Simulation summary

With PET-OMat-S (machine-learned potential), we obtain for monoclinic In₃Ga₂As₄Sb (Cm) a bulk modulus of 50 GPa.
Calculations on monoclinic MgIrO₄(001) (P2₁/c) (film 5.0 angstroms in thickness) with r2SCAN yield a density of states within about 0.2 eV of the Fermi level of 0.753 states/eV per atom.
With r²SCAN+rVV10, we obtain for substitutional I on the Br site in tetragonal Cs₂PbGeBr₆ (I4/mmm) (on 1 of 18 sublattice sites) (remark: doubtful: it includes the strain energy of another functional's geometry) a substitution energy of 0.55 eV.
Calculations on substitutional I on the Se site in cubic Cu₃PSe₄ (copper selenophosphate) (P4̄3m) (on 1 of 16 sublattice sites) with PBEsol yield a density of states within about 0.4 eV of the Fermi level of 0.397 states/eV per atom.
Calculations on the (010) surface of cotunnite HfO2 (Pnma) (8.2 Å film) with r²SCAN+rVV10 yield an ionization potential of 7.28 eV.
With PBEsol, we obtain for the (110) surface of YScInAl (F-43m) (10.0 Å film) a surface energy of 1.15 J/m².
Calculations on Ga substituting for Al in FeCu2Al4 (I4/mmm) (1 in 20) with r²SCAN+rVV10 yield a substitution energy of 0.26 eV.
With SCAN, we obtain for neutral Zn on the Mg site in rhombohedral MgCd₂ZnS₄ (R3m) (32-atom simulation cell, with respect to the elemental phases) (remark: doubtful: it includes the strain energy of another functional's geometry) a defect formation energy of 1.54 eV.
Calculations on tetragonal NbAlC(110) (P4/nmm) (film 8.9 angstroms in thickness) with r²SCAN+rVV10 yield a surface energy of 1.50 J/m².
With MEAM (force field), we obtain for rhombohedral PtCu₆ (R3̄) a bulk modulus of 152 GPa.
Calculations on the (10-10) surface of Sr2Mg6Sn3 (P-62m) (14.9 Å film) with HSE06 yield a work function of 3.33 eV.
Calculations on rhombohedral RuRh₂Co (R3̄m) with PBEsol yield an energy of formation of 0.08 eV per atom.
Calculations on rhombohedral Mg₂LaAu₄Zn(112̄0) (R3̄m) (film 9.0 angstroms in thickness) with r2SCAN yield a work function of 3.79 eV.
With PBEsol, we obtain for a (110) slab of orthorhombic CsO (cesium peroxide) (Cmce) (film 8.0 angstroms in thickness) a calculated band gap of 1.14 eV.
With mBEEF, we obtain for monoclinic Ag₆Al(001) (C2/m) (film 12.6 angstroms in thickness) a density of states within about 0.2 eV of the Fermi level of 0.268 states/eV per atom.
Calculations on monoclinic GdO₂(010) (C2/m) (film 7.8 angstroms in thickness) with rMS-RPBEl yield a largest spin moment on one atom of 6.807 μB.
Calculations on Br substituting for Se in a sheet of WMoS3Se (1 in 6) with rev-vdW-DF2 (remark: doubtful: it includes the strain energy of another functional's geometry) yield a substitution energy of 1.20 eV.
With r2SCAN, we obtain for monoclinic Ba₃Ag₄Sn₂(110) (C2/m) (film 8.9 angstroms in thickness) a surface energy of 0.76 J/m².
Calculations on Mg2ZnV2O8 (C2/m) with PBEsol yield an energy of formation of -2.41 eV per atom.
Calculations on the (010) surface of MgPd6Ag5 (Cmmm) (6.0 Å film) with r2SCAN yield a calculated band gap of 0.00 eV.
With LDA, we obtain for substitutional Ge on the N site (6-fold site) in tetragonal BaHfN₂ (P4/nmm) (on 1 of 16 sublattice sites) (remark: doubtful: the moment doesn't fit the electron count, so bands are partly filled on this k-mesh) a net spin moment of the cell of 0.556 μB and a largest spin moment on one atom of 0.142 μB.
With rVV10, we obtain for substitutional Zn on the Ge site in rhombohedral GeSb₂Te₄ (GST124) (R3m) (on 1 of 4 sublattice sites) a calculated widest gap near the Fermi level of 0.363 eV and a calculated gap between filled and empty levels of 0.363 eV.
Calculations on trigonal Mo₂CoNi₂Si₄(112̄0) (P3̄m1) (film 3.8 angstroms in thickness) with HSEsol yield a calculated band gap of 0.00 eV.
Calculations on substitutional Ba on the Sr site in monoclinic SrCaN₄ (C2) (on 1 of 4 sublattice sites) with PET-OMat-S (machine-learned potential) yield a substitution energy of 0.28 eV.